BaSr2CrF8 (P-1), neutral Sr vacancy, 36-atom cell by PBEsol+SOC => total spin moment ms of the cell 9.996 Bohr magnetons, maximum local spin moment 3.640 Bohr magnetons, maximum absolute local orbital moment 0.040 Bohr magnetons
Mg7ZnO8 (P4/mmm), neutral Mg vacancy (site 4 of 4), 32-atom cell by PBEsol (remark: doubtful: the moment doesn't fit the electron count, so bands are partly filled on this k-mesh) => total spin moment ms of the cell 1.657 Bohr magnetons, maximum local spin moment 0.160 Bohr magnetons
rhombohedral Ba2BiTaO6, Mg_Bi, 1 in every 4 substituted by PBEsol (remark: doubtful) => total spin moment ms of the cell 0.388 Bohr magnetons, maximum local spin moment 0.019 Bohr magnetons
ZrSe2Br2 (P-1, triclinic), Br_i^{0}, 30 atoms/cell by TASK => total spin moment ms of the cell 1 Bohr magnetons, maximum local spin moment 0.261 Bohr magnetons